Computed values

KCuH3 in I4/mmm, tetragonal by DFT (PBEsol) => formation energy -0.1 eV/atom
ZrNbV2N4 in P4/mmm, tetragonal by HSE06 hybrid DFT => maximum local spin moment 1.956 μB
KIrSe2 in R-3m by DFT-LDA => harmonic mean of the directional hole effective masses 0.755 m0
As3Cl14Br in I4/m by HSE06 hybrid DFT (remark: doubtful) => harmonic mean of the directional hole effective masses 5.992 m0
PuRu3B2 in P6/mmm, hexagonal by r2SCAN meta-GGA (remark: doubtful) => elastic stiffness coefficient c44 104.0 GPa, polycrystalline Poisson's ratio ν (Hill average) 0.304, polycrystalline P-wave velocity 5.552 km s⁻¹, isotropic aggregate V_S 2.948 km s⁻¹, θ_D^el 416.4 K
ramsdellite titanium dioxide in Pnma, orthorhombic, uniaxial strain ε = +2.4% along [001] by GFN1-xTB (tight binding) => total energy per atom referenced to zero strain 1.763 meV per atom, uniaxial stress (tension positive) 2.385 GPa
Ti6PdIn in Pm-3, cubic, pressurized to 1.5 GPa by TM => average DOS within approximately ±0.2 eV of the Fermi level 1.282 states/eV per atom
MnIr2Al3 in P4/mmm, tetragonal by r2SCAN meta-GGA => average DOS within approximately ±0.2 eV of the Fermi level 0.293 states/eV per atom, near-E_F spin polarization -19.49 %, maximum local spin moment 2.991 μB
Li2CaMgCl6 in R3, rhombohedral by DFT (PBEsol) => harmonic mean of the directional hole effective masses 1.213 m0
TiGeO4 in C2/m, monoclinic by HSE06 hybrid DFT => strong optical absorption onset E_onset at 10 μm⁻¹ 4.896 eV, R(589 nm) 12.95 %, refractive index at a wavelength of 589 nm 2.124, imaginary part of the refractive index at 589 nm 0.000, refractive index at a wavelength of 193 nm 2.185, imaginary part of the refractive index at 193 nm 1.074
MoAg in Pmma, on the lattice of MoPt by DFT-LDA => average DOS within approximately ±0.2 eV of the Fermi level 0.746 states/eV per atom, average v_F 4.331 10⁵ m/s
MnFeCo3Ni3 in Cmmm by HSE06 hybrid DFT (remark: doubtful: it includes the strain energy of another functional's geometry) => energy relative to the ordered C2/m structure 2.233 meV per atom
Cs2PbTe2 in Ibam, orthorhombic, (001) plane strained biaxially by +1.2% by HSE06 hybrid DFT => a-axis lattice constant 8.562 Å, lattice parameter b 15.81 Å, unit cell dimension c 7.801 Å, mass density 4.580 g/cm^3, average nearest-neighbor distance ⟨d_NN⟩ 3.463 Å, minimum first-shell coordination distance d_min of Te 3.159 Å
GeS2 in P42/nmc, at 3 GPa by r²SCAN+D3(BJ) => harmonic mean of the directional hole effective masses 1.167 m0
TaMnPd6 in P4/mmm, tetragonal by r2SCAN meta-GGA => volume 15 A^3/atom
IrCo5 in P-62m, hexagonal by HSE06 hybrid DFT => net magnetization 1.8 μB/atom
Se7O6F30 in R-3, rhombohedral by r2SCAN meta-GGA => calculated minimum direct band gap 2.673 eV
MnRuSi2 in P21, monoclinic by PET-OMat-S (machine-learned potential) => formation energy -0.5 eV/atom
Al2Te3 in Imm2 by PBEsol+D3 => volume 30 A^3/atom
AgC4As3 in Ima2, orthorhombic by r²SCAN+rVV10 (remark: doubtful: it includes the strain energy of another functional's geometry) => formation energy 0.8 eV/atom
iron(II) niobate in P42/mnm, tetragonal by PBEsol+DMFT => largest paramagnetic-state d-shell local moment at long times 3.833 μB, largest instantaneous d-shell magnetic moment 3.863 μB
WFe6Ir in P4/mmm by DFT (PBEsol) => mass density 12.29 g/cm^3, average nearest-neighbor distance ⟨d_NN⟩ 2.496 Å, a-axis lattice constant 4.051 Å, unit cell dimension c 5.857 Å, mean W-site bond distance (CN = 8) 2.492 Å
Mn4CuTe8 in F-43m, cubic by DFT (PBEsol) => lowest optical phonon frequency at Γ (imaginary shown as negative) 66.39 1/cm
C10Br8 in P21/c by rVV10 (remark: without LO-TO splitting) => top zone-centre optical mode 1484 1/cm